r2SCAN predicts that BaClNO₃ (101) (Pnma) (Cl-terminated, with Ba beneath) has a calculated Eg,surf of 3.14 eV.
r2SCAN predicts that GdLa₇O₁₂ (I2₁2₁2₁) has an E above hull of 8 meV atom⁻¹, an E_coh of 6.96 eV/atom and a ρ of 6.08 g/cm3.
PBE0 predicts that a complex of aluminum at the hafnium position and tantalum at the hafnium position in monoclinic HfO₂ (remark: the host may rearrange around Al_Hf–Ta_Hf(+2)) has a transition level ε(+2/+1) measured from the VBM of 0.60 eV.
HSE06 predicts that Ba₂O₆OsSm (100) (Fm3̄m) (SmOsO₄-terminated, with O beneath, from the bulk band edges) (remark: 4f levels left out) has an ionization potential (IP) of 4.5 eV.
HSE06 gives Cr₂Na₂O₇ (011) (P1̄) (terminated by half a layer of O, with O, Cr, half a layer of O and Na₂CrO₃ beneath, from the bulk band edges) an electron affinity χ of 4.9 eV.
HSE06 predicts that a complex of carbon at the gallium position and phosphorus at the nitrogen position in alpha-GaN (remark: C_Ga–P_N(+5) may not be converged; C_Ga–P_N can rearrange into a lower defect) has an association energy for Fermi level at the valence band maximum (> 0 is attractive) of 2.81 eV.
r2SCAN predicts that a complex of silver at the zinc position and chlorine at the oxygen position in B4 OZn has a transition level ε(+1/0) measured from the VBM of 0.12 eV.
r2SCAN with HSE06 band edges predicts that magnesium at the yttrium position in perovskite GaO₃Y (Pnma) (growth conditions most conducive to defect formation) has a formation energy for EF in the middle of the band gap of 0.51 eV.
r2SCAN predicts that Fe₂Si₂Y (001) (I4/mmm) (terminated by half a layer of Y, with Si beneath) has an Y surface-atom displacement along the outward normal, referenced to the slab center of -0.25 Å.
r2SCAN gives the (110) surface of In2Ge2O7 (Fd-3m) (ending in half a plane of O over half a plane of InGe, half a plane of O and InGeO3, from the bulk band edges) an electron affinity χ of 5.1 eV.
r2SCAN gives a complex of silicon at the aluminum position and zirconium at the aluminum position in w-AlN (remark: the host may rearrange around Si_Al–Zr_Al(-1)) a transition level ε(0/−1) measured from the VBM of 4.41 eV.
r2SCAN predicts that a random substitutional alloy of Zr₀.₇₃₃Y₀.₂₆₇N (Fm3̄m) has a V/N of 13 Å3/atom.